Within PBEsol, Mg2Ta2O7 (space group Fd-3m) is found to have a volume of 12 Å³ per atom.

FeSe4 (space group C2/m, monoclinic) was studied in PET-OMat-S (machine-learned potential), where its formation energy equals -0.1 eV per atom.